Calculated properties

formula & symmetry & system & theory & result \\
\hline
elpasolite EuKCs2F6 & - & (210) face & r2SCAN+rVV10 & surface energy σ 0.40 J/m² \\
SnCdAg2Te4 & P-42m & - & r2SCAN meta-GGA & magnetic moment per atom 0.00 Bohr magnetons per atom \\
LiGa2AsSe2 & I-4m2 & - & r2SCAN meta-GGA & B_0 48 GPa \\
InMnTi2 & P4/mmm & - & r2SCAN meta-GGA & formation energy per atom -0.19 eV atom⁻¹ \\
Hg3P2 & R-3m & - & r2SCAN+rVV10 & formation energy per atom 0.11 eV atom⁻¹ \\
CrIr2O7 & C2/c & - & r2SCAN+rVV10 & ρ_calc 8.99 g/cm^3; energy relative to the most stable decomposition products 57 meV/atom; atomization energy per atom 5.12 eV atom⁻¹; N(E_F) 0.37 per eV per atom \\
Re3Ge & Pm-3n & - & r2SCAN meta-GGA & magnetic moment per atom 0.00 Bohr magnetons per atom \\
WReFe2Pt4 & P4/mmm & - & r2SCAN meta-GGA & ρ_calc 18.28 g/cm^3; energy relative to the most stable decomposition products 179 meV/atom; atomization energy per atom 6.09 eV atom⁻¹; N(E_F) 0.61 per eV per atom \\